Computed values

orthorhombic LaZnSi (No. 63) by DFT (r2SCAN) => cell length a 4.201 Å, b lattice parameter 7.278 Å, length of lattice vector c 8.841 Å, ρ_calc 5.710 g cm⁻³, average nearest-neighbor distance 2.711 Å, mean nearest-neighbour (NN) distance of silicon for a coordination number of 3 2.426 Å
triclinic Ti8Ta2Rh (No. 2), substitutional niobium impurity at the titanium site (next to 1 Rh, 1 Ta and 9 Ti), substituted fraction x = 1/24 by DFT (r2SCAN) => cell length a 4.539 Å, b lattice parameter 5.360 Å, length of lattice vector c 7.956 Å, average bond length at the dopant site (11 nearest neighbors) 2.876 Å, relative change in volume per atom 0.144 %